Calculated properties

[r2SCAN+rVV10] (0001) Tl6WO12 surface in R-3: ionization potential = 7.06 eV
[r2SCAN+rVV10] RbAgZrS3 in P21/m: density = 4.35 g/cm³, energy above competing phases = -45 meV/atom, cohesive energy = 4.59 eV/atom